Computed values

Calculations on a (11-20) slab of rhombohedral GaCuSTe in R3m (7.9 Å thick film) with PBEsol yield an electron affinity of 4.14 eV.

Calculations on a (100) slab of tetragonal HgCd2Te3 in I-4m2 (7.1 Å thick film) with r2SCAN+D4 yield an electron affinity of 3.98 eV.

With r2SCAN, we obtain for the (11-20) surface of Cd2HgS2Te in P3m1 (6.4 Å film) an electron affinity of 4.20 eV.

As measured, Bi2Te3 (R-3m) has an electron affinity of 5.2 eV. Calculations on a sheet of Bi2Te3 in R-3m (1 layer) with PBE+D3 yield an electron affinity of 4.45 eV.